hybrid DFT (HSE06) run on monoclinic AlLiCu4 (C2/m, No. 12), uniaxial strain ∥ [001]: +1% finished: average DOS within approximately ±0.2 eV of the Fermi level = 0.244 states/eV per atom